Simulation summary

Crystal	Space group	Theory	Compression modulus [GPa]
monoclinic VB<sub>2</sub>O<sub>4</sub>	No. 4	r2SCAN+U	186
GaGe3Sb	Imma	r2SCAN+rVV10	63
Mn13Pd7Cu	Imm2	DFT-r2SCAN	117
hexagonal TiNiSi	No. 189	DFT-r2SCAN	186
tetragonal LiMn<sub>2</sub>IrPt<sub>2</sub>	No. 123	DFT-r2SCAN	132
orthorhombic ScPt	No. 63	DFT-r2SCAN	129
orthorhombic Y<sub>4</sub>Zr<sub>4</sub>O<sub>5</sub>N<sub>4</sub>I<sub>6</sub>	No. 71	r2SCAN+rVV10	42
stannite copper cadmium tin sulphide	-	r2SCAN+rVV10	75
monoclinic NaFe<sub>4</sub>In<sub>2</sub>SbO<sub>12</sub>	No. 14	r2SCAN+U	169
LuFe3	R-3m	DFT-r2SCAN	122
cubic Cu<sub>3</sub>CdTc<sub>4</sub>O<sub>12</sub>	No. 204	r2SCAN+U	233
rhombohedral Ti<sub>3</sub>Mn<sub>2</sub>C	No. 155	DFT-r2SCAN	127
hexagonal Ni<sub>2</sub>CoO<sub>3</sub>	No. 194	r2SCAN+U	205
rhombohedral La<sub>2</sub>Th<sub>2</sub>Pu	No. 166	DFT-r2SCAN	31
rhombohedral MgHg<sub>7</sub>Te<sub>8</sub>	No. 160	r2SCAN+rVV10	42
MnCr2VTe6	R-3	DFT-r2SCAN	41